{"compound": "SnSeTe", "system": "sheet, two layers, parallel, Te over Sn", "method": "PBE+D3(BJ)", "DOS within ~0.2 eV of E_F [states/eV per atom]": 0.398, "adhesion energy between the two layers [J/m²]": 0.367}
{"compound": "WS2", "system": "two-dimensional structure, two layers, parallel, S over S", "method": "LDA", "ionization energy [eV]": 5.81}
{"compound": "GeBi2SeTe3", "system": "two-dimensional structure, two layers, parallel, Se over Te", "method": "PET-MAD-S 1.6 (machine-learned potential)", "remark": "doubtful: it includes the strain energy of another functional's geometry", "adhesion energy between the two layers [J/m²]": 0.032}
{"compound": "monoclinic Cd4Zn2Se3S3", "space_group": "Pc, no. 7", "system": "2 + 2 superlattice", "method": "Stillinger-Weber (force field)", "bulk modulus K [GPa]": 65}
{"compound": "orthorhombic Ti2AlSb", "space_group": "Pmmm, no. 47", "method": "LDA", "DOS within ~0.4 eV of E_F [states/eV per atom]": 0.746}
{"compound": "θ-TaN", "space_group": "P-6m2", "method": "PBE", "DOS within ~0.4 eV of E_F [states/eV per atom]": 0.055}
{"compound": "Li2InSb", "space_group": "P4/mmm", "method": "MS2", "DOS within ~0.4 eV of E_F [states/eV per atom]": 0.294}
{"compound": "SiTe2", "system": "two-dimensional structure, two layers, parallel, Te over Si", "method": "LDA", "work function [eV]": 4.96}
{"compound": "GaSe", "system": "two-dimensional structure, two layers, parallel, Se over Se", "method": "r²SCAN+D3(BJ)", "theoretical smallest direct gap [eV]": 2.275}
{"compound": "trigonal ordered Ta0.5Nb0.5SiC2", "space_group": "P3m1, no. 156", "system": "1 + 1 superlattice", "method": "PBE", "DOS within ~0.4 eV of E_F [states/eV per atom]": 0.365}
{"compound": "calcite-type InBO3", "method": "LDA", "remark": "doubtful: it includes the strain energy of another functional's geometry", "E_f [eV/atom]": -2.30}
{"compound": "orthorhombic HfZrAlAsTe2", "space_group": "Pmm2, no. 25", "system": "1 + 1 superlattice", "method": "PBE", "average distance d_avg from Hf to the 8 nearest atoms [Å]": 2.912}
{"compound": "hexagonal Cd2BiCl", "space_group": "P-6m2, no. 187", "method": "PET-MAD-S 1.6 (machine-learned potential)", "E_f [eV/atom]": -0.40}
{"compound": "hexagonal WAl5", "space_group": "P6322, no. 182", "method": "LDA (VWN)", "DOS within ~0.4 eV of E_F [states/eV per atom]": 0.176}
{"compound": "FeBr2", "system": "two-dimensional structure, two layers, parallel, Br over Br", "method": "PBEsol", "magnetization M [μ_B/atom]": 1.33}
{"compound": "TaMoW6", "space_group": "R-3m", "system": "2 + 2 superlattice", "method": "r²SCAN", "mean atomic volume [Å^3/atom]": 16.1}